an O vacancy near the interface of orthorhombic HfO2(100) on amorphous SiO2 (1.8 Å into the orthorhombic HfO2 from interface 1, at a site bonded to 3 Hf) was studied in HSE06 hybrid DFT (remark: one site in one model; this method missed its lab check; includes rebonding), where its 1D configuration coordinate offset ΔQ, charge states 0/-2 equals 8.2 amu^½ Å.